Simulation summary

## Ca2WSeO8 in I-4
DFT (PBEsol) results
calculated E_gap: 3.84 eV

## Ga5As3Se3 in Pmm2
DFT (PBEsol) results
E_form: -0.42 eV/atom

## ordered PdTeI0.5Br1.5 in Pm
HSE06 hybrid DFT results
calculated direct band gap: 1.099 eV

## CaTaO3 in Imma
DFT (PBEsol) results
V/N: 12.2 Å3/atom

## Ag2PtPd in P4/mmm
r2SCAN meta-GGA results
mass per unit volume: 13.32 g/cc
avg. NN distance rNN: 2.792 Å
length of lattice vector a: 2.792 Å
c-axis lattice parameter: 8.266 Å
avg. NN distance at the Ag site (12 neighbors): 2.836 Å

## ordered Sc2In0.5Ga0.5N in P-6m2
DFT (PBEsol) results
V/N: 16.1 Å3/atom

## NbNi6Ge in P-6m2
r2SCAN meta-GGA results
V/N: 11.5 Å3/atom

## O1-NiO2 in P-3m1, -1.6% axial strain in the [1-100] direction
HSE06+D3 results
V/N: 10.0 Å3/atom

## hexagonal WSi2 in P6_222, +0.5% axial strain in the [1-100] direction
HSE06 hybrid DFT results
calculated direct band gap: 1.162 eV

## Li2TlAsI6 in R-3, +1% axial strain in the [0001] direction
MACE-MPA-0 (machine-learned potential) results
V/N: 39.9 Å3/atom

## CuCoP in P4/nmm
PBEsol+DMFT results
long-time d-shell moment in the paramagnet (maximum over sites): 0.175 μ_B
largest unscreened (instantaneous) d-shell local moment: 1.368 μ_B
quasiparticle mass enhancement 1/Z: 1.231

## Al3PAs2 in P3m1, under 6 GPa
HSE06+BSE results
n(589 nm) with excitonic effects: 3.195